DFT results

[LAK on r2SCAN geometries] a-InGaZnO4 (low density, 4.75 g/cc), O atom (bonded to 2 Ga and 1 Zn; 3.44 Å from the defect) at interstitial H (charge +1; as a hydroxyl; nearest metals Ga at 2.3 Å, Ga at 2.6 Å, In at 2.7 Å, Ga at 2.9 Å and Ga at 3.1 Å) (remark: such values missed their lab check; a learned potential made the glass; includes a lasting rearrangement of the glass): C_Q(¹⁷O) = 4.47 MHz